Simulation summary

## tetragonal MnTa$_{2}$ (space group I4/mmm, No. 139)
PBEsol+DMFT results
largest screened d-shell local moment in the paramagnetic phase: 0.114 Bohr magnetons
max. instantaneous d moment: 1.788 Bohr magnetons
mass enhancement factor: 1.126

## D03 Fe$_{3}$Ga
PBEsol+DMFT results
largest screened d-shell local moment in the paramagnetic phase: 2.353 Bohr magnetons
max. instantaneous d moment: 2.631 Bohr magnetons

## monoclinic Se$_{8}$Sn$_{2}$TaV (space group P2/m, No. 10), Te atom occupying a Se lattice site (next to 1 Sn and 2 Ta), 1 out of 16
PBEsol+DMFT results
remark: doubtful: the cells may differ in a second way, such as a distortion that only some of them made, so their differences needn't come from the stated change
largest screened d-shell local moment in the paramagnetic phase: 1.522 Bohr magnetons
max. instantaneous d moment: 2.211 Bohr magnetons

## L12-ordered Fe$_{3}$Pt, Ge atom occupying a Fe lattice site, 1 out of 24
PBEsol+DMFT results
largest screened d-shell local moment in the paramagnetic phase: 2.389 Bohr magnetons
max. instantaneous d moment: 2.700 Bohr magnetons

## tetragonal As$_{2}$HfMnO$_{8}$ (space group I-4m2, No. 119), neutral O vacancy (2-fold site), 36-atom supercell
PBEsol+DMFT results
remark: not the ground state
largest screened d-shell local moment in the paramagnetic phase: 4.855 Bohr magnetons
max. instantaneous d moment: 4.869 Bohr magnetons

## (100)-oriented tetragonal IrNiTaZn surface (space group I-4m2, No. 119), slab thickness = 3.9 Å
PBEsol+DMFT results
largest screened d-shell local moment in the paramagnetic phase: 0.085 Bohr magnetons
max. instantaneous d moment: 0.991 Bohr magnetons
mass enhancement factor: 1.203

## FeN2 (space group Pnnm)
PBEsol+DMFT results
largest screened d-shell local moment in the paramagnetic phase: 0.789 Bohr magnetons
max. instantaneous d moment: 1.764 Bohr magnetons
mass enhancement factor: 2.000

## tau-manganese aluminum, Co atom occupying a Mn lattice site, 1 out of 16
PBEsol+DMFT results
largest screened d-shell local moment in the paramagnetic phase: 2.643 Bohr magnetons
max. instantaneous d moment: 3.010 Bohr magnetons

## (100)-oriented monoclinic Co$_{4}$Ni surface (space group C2/m, No. 12), slab thickness = 10.6 Å
PBEsol+DMFT results
largest screened d-shell local moment in the paramagnetic phase: 1.384 Bohr magnetons
max. instantaneous d moment: 1.801 Bohr magnetons
mass enhancement factor: 2.685

## tetragonal Al$_{4}$Fe$_{5}$W (space group P4/mmm, No. 123)
PBEsol+DMFT results
largest screened d-shell local moment in the paramagnetic phase: 0.720 Bohr magnetons
max. instantaneous d moment: 1.781 Bohr magnetons
mass enhancement factor: 1.645

## trigonal Al$_{2}$C$_{2}$CrHf$_{3}$ (space group P3m1, No. 156), neutral Al vacancy (12-fold site), 32-atom supercell
PBEsol+DMFT results
largest screened d-shell local moment in the paramagnetic phase: 1.100 Bohr magnetons
max. instantaneous d moment: 2.284 Bohr magnetons

## trigonal FeHg$_{6}$Se$_{18}$Zn$_{11}$ (space group P31m, No. 157)
PBEsol+DMFT results
largest screened d-shell local moment in the paramagnetic phase: 3.855 Bohr magnetons
max. instantaneous d moment: 3.884 Bohr magnetons

## monoclinic F$_{11}$Hf$_{2}$NaV (space group C2/m, No. 12)
PBEsol+DMFT results
largest screened d-shell local moment in the paramagnetic phase: 2.968 Bohr magnetons
max. instantaneous d moment: 2.997 Bohr magnetons

## LaScNiP2 (space group P63mc), neutral La vacancy, 30-atom cell
PBEsol+DMFT results
largest screened d-shell local moment in the paramagnetic phase: 0.143 Bohr magnetons
max. instantaneous d moment: 1.015 Bohr magnetons

## La2NiPtSn (space group Pm)
PBEsol+DMFT results
largest screened d-shell local moment in the paramagnetic phase: 0.076 Bohr magnetons
max. instantaneous d moment: 1.002 Bohr magnetons
mass enhancement factor: 1.128

## tetragonal GeNiSn$_{2}$Sr (space group I4mm, No. 107), neutral Sr vacancy, 25-atom supercell
PBEsol+DMFT results
largest screened d-shell local moment in the paramagnetic phase: 0.031 Bohr magnetons
max. instantaneous d moment: 0.947 Bohr magnetons

## FePt2 (space group I4/mmm)
PBEsol+DMFT results
largest screened d-shell local moment in the paramagnetic phase: 2.596 Bohr magnetons
max. instantaneous d moment: 2.825 Bohr magnetons

## (110)-oriented tetragonal CoIr$_{2}$Pt surface (space group P4mm, No. 99), slab thickness = 7.6 Å
PBEsol+DMFT results
largest screened d-shell local moment in the paramagnetic phase: 1.068 Bohr magnetons
max. instantaneous d moment: 1.733 Bohr magnetons
mass enhancement factor: 1.614

## (0001)-oriented hexagonal Pd$_{2}$Sn$_{3}$ surface (space group P6$_{3}$/mmc, No. 194), slab thickness = 6.5 Å
PBEsol+DMFT results
largest screened d-shell local moment in the paramagnetic phase: 0.015 Bohr magnetons
max. instantaneous d moment: 0.695 Bohr magnetons
mass enhancement factor: 1.008

## cubic Ni$_{2}$O$_{7}$Y$_{2}$ (space group Fd-3m, No. 227), S atom occupying an O lattice site (next to 2 Ni), 1 out of 28
PBEsol+DMFT results
largest screened d-shell local moment in the paramagnetic phase: 1.039 Bohr magnetons
max. instantaneous d moment: 1.492 Bohr magnetons

## MnGa2O4 (space group I-4), neutral O vacancy, 35-atom cell
PBEsol+DMFT results
largest screened d-shell local moment in the paramagnetic phase: 4.844 Bohr magnetons
max. instantaneous d moment: 4.860 Bohr magnetons

## hexagonal Cr$_{2}$MoN$_{4}$W (space group P-6m2, No. 187)
PBEsol+DMFT results
largest screened d-shell local moment in the paramagnetic phase: 0.864 Bohr magnetons
max. instantaneous d moment: 2.062 Bohr magnetons
mass enhancement factor: 1.858

## orthorhombic Cl$_{2}$CrO$_{2}$Tl (space group Pmm2, No. 25)
PBEsol+DMFT results
largest screened d-shell local moment in the paramagnetic phase: 2.971 Bohr magnetons
max. instantaneous d moment: 3.121 Bohr magnetons

## hexagonal copper(III) fluoride (space group P6$_{3}$22, No. 182), Cd atom occupying a Cu lattice site, 1 out of 6
PBEsol+DMFT results
largest screened d-shell local moment in the paramagnetic phase: 1.798 Bohr magnetons
max. instantaneous d moment: 1.849 Bohr magnetons